{"formula": "Ir9Ag2Cu intermetallic", "sg": "Pm", "xc": "SevenNet-l3i5 (machine-learned potential)", "shear modulus (Hill average) [GPa]": 71.41, "Young's modulus (Hill average) [GPa]": 194.3, "highest zone-centre vibration of the computed cell [cm⁻¹]": 208.4}
{"formula": "tin lead sulfide SnPb3S4", "sg": "Pm-3m", "xc": "SevenNet-0 (machine-learned potential)", "shear modulus (Hill average) [GPa]": 22.21, "Young's modulus (Hill average) [GPa]": 58.04, "Poisson's ratio (Hill average)": 0.306, "longitudinal speed of sound in a polycrystal [km/s]": 3.422, "transverse speed of sound in a polycrystal [km/s]": 1.808, "elastic Debye temperature [K]": 201.7}
{"formula": "Ta2WMo2", "sg": "I4mm", "xc": "PET-OMAD-S (machine-learned potential)", "shear modulus (Hill average) [GPa]": 81.57, "Young's modulus (Hill average) [GPa]": 219.1, "elastic constant C11 [GPa]": 369.0, "elastic constant C12 [GPa]": 168.1, "elastic constant C13 [GPa]": 162.3, "elastic constant C33 [GPa]": 368.9}
{"formula": "Hf4ZrCN4", "sg": "R3m", "xc": "MACE-MPA-0 (machine-learned potential)", "shear modulus (Hill average) [GPa]": 150.0, "Young's modulus (Hill average) [GPa]": 379.6, "elastic constant C11 [GPa]": 467.2, "elastic constant C12 [GPa]": 167.0, "elastic constant C13 [GPa]": 179.8, "elastic constant C33 [GPa]": 435.1}
{"formula": "Mo12CoPtAl2 intermetallic", "sg": "Fm-3", "xc": "EAM (force field)", "shear modulus (Hill average) [GPa]": 100.4, "Young's modulus (Hill average) [GPa]": 260.7, "highest zone-centre vibration of the computed cell [cm⁻¹]": 336.3, "energy of mixing from Mo6PtAl and Mo6CoAl in the Pm-3 structure [meV/atom]": -1.470}
{"formula": "Ti3NbN4", "sg": "Cmmm", "xc": "PET-OMAD-S (machine-learned potential)", "shear modulus (Hill average) [GPa]": 148.2, "Young's modulus (Hill average) [GPa]": 375.0, "Poisson's ratio (Hill average)": 0.266}
{"formula": "TaSiC2", "sg": "R3m", "xc": "PET-OMat-S (machine-learned potential)", "shear modulus (Hill average) [GPa]": 88.45, "Young's modulus (Hill average) [GPa]": 230.2, "elastic constant C11 [GPa]": 353.5, "elastic constant C12 [GPa]": 111.8, "elastic constant C13 [GPa]": 101.2, "elastic constant C33 [GPa]": 400.9}
{"formula": "In6SbAs2P3", "sg": "P31m", "xc": "SevenNet-0 (machine-learned potential)", "shear modulus (Hill average) [GPa]": 18.27, "Young's modulus (Hill average) [GPa]": 48.32, "highest zone-centre vibration of the computed cell [cm⁻¹]": 293.1, "energy of mixing from In2AsP and In2SbP in the P3m1 structure [meV/atom]": 1.495, "Poisson's ratio (Hill average)": 0.322, "Vickers hardness (empirical estimate) [GPa]": 2.759}
{"formula": "cesium tin lead fluoride Cs4SnPb3F12", "sg": "Im-3m", "xc": "SevenNet-0 (machine-learned potential)", "shear modulus (Hill average) [GPa]": 15.68, "Young's modulus (Hill average) [GPa]": 41.60, "highest zone-centre vibration of the computed cell [cm⁻¹]": 375.4, "Poisson's ratio (Hill average)": 0.327, "longitudinal speed of sound in a polycrystal [km/s]": 3.370, "transverse speed of sound in a polycrystal [km/s]": 1.710}
{"formula": "Zn2SnSiO6", "sg": "R-3", "xc": "rigid-ion Morse (force field)", "shear modulus (Hill average) [GPa]": 44.72, "Young's modulus (Hill average) [GPa]": 119.5, "elastic constant C11 [GPa]": 206.0, "elastic constant C12 [GPa]": 117.7, "elastic constant C13 [GPa]": 45.81, "elastic constant C33 [GPa]": 265.0}
{"formula": "CuAu-type InGaP2", "xc": "DFT (PBEsol)", "shear modulus (Hill average) [GPa]": 40.48, "Young's modulus (Hill average) [GPa]": 102.9, "energy of mixing from InP and GaP in the F-43m structure [meV/atom]": 24.39, "Poisson's ratio (Hill average)": 0.271, "longitudinal speed of sound in a polycrystal [km/s]": 5.334, "transverse speed of sound in a polycrystal [km/s]": 2.992}
{"formula": "KNaSbNbO6", "sg": "F-43m", "xc": "DFT (PBE)", "shear modulus (Hill average) [GPa]": 109.8, "Young's modulus (Hill average) [GPa]": 270.3, "highest zone-centre vibration of the computed cell [cm⁻¹]": 849.8, "Poisson's ratio (Hill average)": 0.231, "longitudinal speed of sound in a polycrystal [km/s]": 8.031, "transverse speed of sound in a polycrystal [km/s]": 4.750}